Simulation summary

compound & space group & system & theory & remark & result \\
\hline
dissociation of SiBr$_{2}$I$_{2}$* into SiBrI$_{2}$* and Br* on the Si-terminated TiSi(210) surface (lattice parameters b < c < a) & - & - & r2SCAN+rVV10//rev-vdW-DF2 & the same calculation in rev-vdW-DF2 missed its lab check; an adsorbate has partly split; an earlier saddle may be higher; it probably has a faster way to split; the saddle is mainly another motion than the bond's breaking & activation barrier relative to the adsorbed reactant 0.15 eV \\
atomic S adsorbed on Ir(111), with a quarter layer of O in fcc hollows (2×2) & - & at an adsorbate coverage of 0.98 per square nanometre & rev-vdW-DF2 & not checked against measurements & E$_{ad}$ (negative values indicate attraction to the surface) -4.88 eV \\
Si$_{0.5}$Ge$_{0.5}$(100) (2×1) reconstruction with one Cl on each atom of the dimers & - & etch step (*Ge)(*Si)SiCl2 + H(g) → (*Ge)SiHCl2 + *Si• (H• breaking the Si-Si back bond; once the site has reacted with 1 Cl2), cell area 1.22 nm² & RPBE//r2SCAN+rVV10 & not checked against measurements; includes the strain of a crowded layer; one random arrangement of the alloy; other bonds change too & energy of the product relative to the separated reactants -2.93 eV \\
Ruddlesden-Popper Sr2TiO4 & - & (001) film at -2% biaxial strain, space group I4/mmm & LDA & not checked against measurements & total-energy difference (strained minus stress-free cell) 74.8 meV per formula unit; ½(σ$_{11}$ + σ$_{22}$) in the film plane (positive when tensile) -6.9 GPa \\
1T-PtS$_{2}$ (monolayer, free-standing), defect: F adatom & - & - & r2SCAN+rVV10 & - & most stable charge state for E$_{F}$ at midgap 0.00 e \\
InGaZnO$_{4}$ (amorphous, OH coverage 6.9 nm⁻²) & - & reaction O-H* + SnMe4 → O-SnMe3* + CH4 (first ligand exchange), simulation cell of area 1.16 nm² & rev-vdW-DF2//r2SCAN+rVV10 & r2SCAN+rVV10 missed its lab check on barriers; one patch of a glass that a learned potential made & forward barrier from the adsorbed state 1.05 eV; transition state energy E$_{TS}$ referenced to the non-interacting reactants 0.46 eV; E$_{a}$,rev (from adsorbed products) 1.70 eV; overall barrier E$_{b}$ (biggest climb from any state to a downstream state, up to and including desorption) 1.05 eV \\
gaseous AsBr2⁻ & - & anion of: arsenic dibromide & ωB97M-V//ωB97X-D3(BJ) & a ground state's spin is unsure & ground-state 2S + 1 value 1 \\
B-O$_{5}$Ta$_{2}$ & - & Cr$_{i}$ & r2SCAN with HSE06 band edges & a lower state may be missing; less sure for a partly filled d or f shell; a charge may not be stable; the host's gap is unsure & charge-state transition level (3+/2+) referenced to the VBM 3.99 eV; charge-state transition level (3+/2+) under the CBM 0.75 eV; charge-state transition level (2+/+) referenced to the VBM 4.08 eV; charge-state transition level (2+/+) under the CBM 0.66 eV; charge-state transition level (+/0) referenced to the VBM 4.25 eV; charge-state transition level (+/0) under the CBM 0.49 eV \\
O on N's site in a stack of amorphous HfO2 between TiN(001) electrodes with 5.2 more O per nm² & - & 4.3 Å inside the electrode from interface 1, at a site bonded to 6 Ti, 8.6×10¹³ per cm² & LAK & one site in one model & Q$_{Bader}$(O) -1.48 e \\
amorphous Si$_{3}$N$_{4}$, surface groups: 4.3 NH$_{2}$/nm² + 4.3 NH/nm² & - & reaction [C2F3O2]* + MoCl5 → Cl* + [C2F3O2]MoCl4 at a full inhibitor layer of CF3COOH (bound by CF3COOH + NH2* → C2O2F3* + NH3; 3.4 per nm²), less one molecule per cell,, 1.16 nm² slab cell, gas phase at 10 Pa & transition-state theory on rev-vdW-DF2//r2SCAN+rVV10 & not checked against measurements; its edge-sharing tetrahedra may be unusually reactive; one patch of a glass that a learned potential made; the slab has a lower form; with estimated vibrations & log10 of the forward rate constant from the adsorbed state (s⁻¹) at 400 °C -4.4 \\
α-quartz SiO2 & P3221 & As on Si's site next to a vacancy of O, net spin 0 μB at charge +1 and 1 μB at charge 0, in a metastable form at charge 0 & HISS & - & mass-weighted structural difference ΔQ = (Σ m$_{i}$ ΔR_i²)^½ between charge states +1 and 0 9.98 amu^½ Å; maximum displacement of any atom between the q = +1 and q = 0 geometries 0.89 Å \\
wurtzite AlN with B on 16.7% of the cation sites, with the dopants filling adjacent basal planes in turn & - & stress-free, Al40B8N48 cell, uniform polarization reversal through the layered hexagonal structure & LDA & not checked against measurements & polarization switching barrier 336.9 meV per formula unit; relative energy of the reversed state (initial state = 0, dopants not redistributed) -0.1 meV per formula unit \\
free pair of neutral chlorine and cadmium atoms & - & lowest-energy state found, with respect to the isolated atoms & scalar-relativistic PBE0 & not checked against measurements & E$_{int}$ at R = 1.3 Å 33.87 eV; E$_{int}$ at R = 1.4 Å 21.88 eV; E$_{int}$ at R = 1.5 Å 13.65 eV; E$_{int}$ at R = 1.6 Å 8.025 eV; E$_{int}$ at R = 1.8 Å 1.701 eV; E$_{int}$ at R = 2 Å -0.967 eV \\
4H-CSi & - & (H$_{i}$ + Al$_{Si}$) complex, 4H polytype, charge 0, Cs symmetry, local vibrational mode: the 3rd highest of 4, mostly of atoms other than the defect's H and Al, in a phonon gap & RPBE at r2SCAN's lattice & its lab check passed, but had no case like this & harmonic vibrational frequency 718 cm-1 \\
hexafluorobutadiene adsorbed on Si(100)-(2×1), with one H on each dimer atom & - & non-dissociative adsorption, θ = 0.85 nm⁻² & HSE06-D3//r2SCAN+rVV10 & not checked against measurements; at best metastable, as a reacted form is lower in r2SCAN+rVV10 & E$_{ad}$ (negative values indicate attraction to the surface) -0.30 eV \\
monoclinic HfO2 & P21/c & interstitial C, charge +3, spin 1/2, about C1 symmetry, nucleus: O with 1 C at 1.39 Å and 3 Hf at 2.24 to 2.30 Å, 1.39 Å from the atom with the most spin & PBEsol on HSE06 geometries & this charge is never the stable one & isotropic ¹⁷O HFCC -19.4 MHz; anisotropic part b of the ¹⁷O hyperfine interaction (A∥ = a$_{iso}$ + 2b) -12.5 MHz; ¹⁷O nuclear quadrupole coupling e²Qq/h -7.01 MHz; site spin magnetisation (Voronoi-cell integration) 0.073 electrons \\
OH-containing amorphous SiO$_{2}$ (OH/Si molar ratio 1/6, cell composition Si$_{36}$O$_{75}$H$_{6}$) & - & reaction Si-O + H2 → Si-H + H-O of one molecule with one Si-O bond, pre-reaction complex at a representative 1.61 Å Si–O bond, attacked Si coordinated by 4 O, leaving O by 2 Si at 134° to that bond & r2SCAN+rVV10 & the glass is a bond-switching model & leaving-group distance d(Si–O_lg) at the attacked Si 1.61 Å; interatomic distance from the attacked Si center to the attacking H of the reacting molecule 4.90 Å; H···H distance (attacking atom of the molecule to transferred atom) 0.75 Å; leaving O–transferred H separation 5.14 Å \\
free pair of neutral germanium and yttrium atoms & - & lowest electronic state found, interaction energy divided by the bare nuclear Coulomb repulsion & scalar-relativistic r2SCAN & not checked against measurements & screening function φ(0.7 Å) 0.0236; screening function φ(0.8 Å) 0.0161; screening function φ(0.9 Å) 0.0114; screening function φ(1 Å) 0.00828; screening function φ(1.1 Å) 0.00601; screening function φ(1.2 Å) 0.00433 \\
bare Ru(0001) & - & surface Ru atom (bonded to 9 Ru, and to Ta of the adsorbate; level with the adsorbate-free surface's top heavy atom) beside intact adsorbed TaF5, coverage 0.99 per nm² & r2SCAN ΔSCF on r2SCAN+rVV10 geometries & its lab check passed, but had no case like this & Ru 3d5/2 binding energy (referenced to the Fermi level, calibrated to one measured line) 279.48 eV; Ru 3d5/2 chemical shift referenced to the substrate's own Ru 3d5/2 line -0.51 eV; Ru 3d5/2 XPS shift due to initial-state effects, measured from the substrate's own peak -0.54 eV; final-state term of ΔE$_{B}$(Ru 3d5/2) relative to the substrate peak 0.03 eV \\
wurtzite GaN with La on 8.33% of the cation sites & - & (0001) film at -2% biaxial strain, one quasi-random Ga44La4N48 cell, single domain & r2SCAN & not checked against measurements & elastic stiffness constant C$_{11}$ 327 GPa; elastic stiffness constant C$_{12}$ 153 GPa; elastic stiffness constant C$_{13}$ 112 GPa; elastic stiffness constant C$_{33}$ 360 GPa; elastic stiffness constant C$_{44}$ 75 GPa \\
LiPd$_{2}$Sn intermetallic & Fm$\bar{3}$m & r2SCAN-optimized geometry & r2SCAN + Boltzmann transport with a constant mean free path & this method missed its lab check; the lattice has imaginary phonons at 295 K in one or more functionals; the bands' parts of the mean Hall coefficient nearly cancel, so unequal scattering could change even its sign & ordinary R$_{H}$ (295 K, B → 0) 0.056 ×10⁻¹⁰ m³/C \\
gas-phase dissociative electron attachment e⁻ + HfBr(NMe2)2 → Hf(NMe2)2⁻ + Br & - & - & B2GP-PLYP-D3(BJ)//ωB97X-D3(BJ) & not checked against measurements & 0 K thermochemical threshold energy 4.64 eV \\
Sc,H-codoped monoclinic HfO$_{2}$ (P21/c) with Sc on 3.12% of cation sites and H on 1.56% of anion sites & - & relaxed lattice parameters and positions (zero stress), one Hf$_{31}$ScO$_{63}$H SQS, no configurational averaging & r2SCAN+rVV10 & - & Born effective charge Z* of Sc (average) 3.88 e; Born effective charge Z* of Hf (average) 5.12 e; Born effective charge Z* of O (average) -2.57 e; Born effective charge Z* of H (average) -0.90 e \\
ZrB$_{2}$ (zirconium boride) & P6/mmm & Cu dissolved, rich conditions defined by equilibrium with the elemental solids or by vacancy formation energies falling to zero, other intermetallic or compound phases disregarded & r2SCAN & this method missed its lab check; may not be converged with the cell's size; this route is in doubt & equilibrium activation energy Q for diffusion via Zr vacancies in the Zr-rich limit, measured from its lowest-energy site 13.62 eV; activation energy for Zr-vacancy-mediated diffusion at equilibrium under B-rich conditions, referenced to the most stable site 6.28 eV \\
bixbyite In$_{2}$O$_{3}$ & - & N$_{O}$, charge 0, spin 1/2, about C1 symmetry, nucleus: In with 5 O at 2.17 to 2.21 Å and 1 N at 2.19 Å, 2.19 Å from the atom with the most spin & HSE06 & - & ¹¹⁵In nuclear quadrupole coupling constant 178 MHz; η 0.87; site spin magnetisation (Voronoi-cell integration) -0.003 electrons; PAW-sphere s spin population of the atom -0.006 electrons; atomic p spin population ρ$_{p}$ (PAW sphere) -0.004 electrons; d-projected spin magnetization within the atom's PAW sphere 0.002 electrons \\
free pair of neutral strontium and technetium atoms & - & lowest electronic state found, classical scattering, repulsive part of the potential, Sr projectile on a stationary Tc target, lab-frame energy & scalar-relativistic r2SCAN & not checked against measurements & nuclear stopping cross-section ε$_{n}$ at an incident energy of 189 eV 441 eV Å²; nuclear stopping cross-section ε$_{n}$ at an incident energy of 568 eV 859 eV Å²; nuclear stopping cross-section ε$_{n}$ at an incident energy of 1895 eV 1590 eV Å²; nuclear stopping cross-section ε$_{n}$ at an incident energy of 5685 eV 2480 eV Å² \\
third intermediate in the aqueous cleavage of the Si-N bond of Si(NH2)3-NHSiH3 (a cluster model of silicon nitride) by OH⁻ with N(CH3)4⁺ & - & 3 further explicit waters, etchant at 1 mol/L, its parts already together, associative path; at this point: adduct & B3LYP-D4/C-PCM & - & Si(central)–N(leaving) bond length 1.966 Å; silicon–oxygen distance in the new bond 1.666 Å; ∠(new ligand–central atom–leaving group) 89 ° \\
cubic Sc2O3 & Ia-3 & F on O's site next to a vacancy of O, in its lowest form at each charge & r2SCAN & not checked against measurements & relaxation volume in charge state 0 2.6 Å³ \\
Pt(MeCp)(CH3)3 adsorbed on Si-terminated PtSi(011) (axes b < a < c) & - & - & optB88-vdW//rev-vdW-DF2 & the same calculation in rev-vdW-DF2 missed its lab check on binding energies & harmonic free energy of adsorption at 10 Pa and 200 °C 0.32 eV; harmonic free energy of adsorption at 10 Pa and 300 °C 0.60 eV; harmonic free energy of adsorption at 10 Pa and 400 °C 0.89 eV \\
F on O's site in a stack of monoclinic HfO2(010) between Pt(111) electrodes & - & 2.4 Å from the electrode's outer plane at interface 1, at a site bonded to 2 Hf + 1 Pt, 9.4×10¹³ per cm² & r2SCAN & one site in one model; only its sign was checked against measurements & Δφ$_{bn}$ (positive if EWF rises) -0.13 eV \\
5-layer stack of WS2 in AbA BcB CaC AbA CaC stacking & - & stacking written from the bottom layer up, anion sites capitalized & r2SCAN+rVV10 & not checked against measurements & change in average atomic-site electrostatic potential from layer 4 to layer 5 (numbered from the bottom up) 46.0 mV; transferred electron density Δn from layer 4 (lower) to layer 5 (upper) -1.65 ×10¹² cm⁻² \\
metathesis reaction TaF$_{5}$ + BH$_{3}$ → TaHF$_{4}$ + BH$_{2}$F in the gas phase & - & - & collision-limit rate theory on PW6B95-D3(BJ)//ωB97X-D3(BJ) & not checked against measurements; no saddle was found, and the real rate may be far lower & log10 of an upper bound on the high-pressure-limit rate coefficient in cm³ molecule⁻¹ s⁻¹ at 100 °C -10.5; log10 of an upper bound on the high-pressure-limit rate coefficient in cm³ molecule⁻¹ s⁻¹ at 200 °C -10.0; log10 of an upper bound on the high-pressure-limit rate coefficient in cm³ molecule⁻¹ s⁻¹ at 300 °C -9.7; log10 of an upper bound on the high-pressure-limit rate coefficient in cm³ molecule⁻¹ s⁻¹ at 400 °C -9.5 \\